Computed values

At the HISS level, the (110) surface of tetragonal Ca3CuN2O (P4/mmm) (12.3 Å thin film) shows a calculated energy gap of 0.00 eV.

At the hybrid DFT (HSE06) level, the (100) surface of monoclinic ordered In0.6Al0.4As0.2Sb0.8 (C2) (14.9 Å thin film) shows a calculated energy gap of 1.21 eV.

According to HISS, the (010) surface of monoclinic Ba2ZnSn (P21/m) (12.0 Å thin film) has a calculated energy gap of 0.28 eV.

According to hybrid DFT (HSE06), NbNi2Sn (Fm-3m) has a calculated energy gap of 0.00 eV. In experiments on it, the band gap is 0 eV (Heusler, a metal, no gap).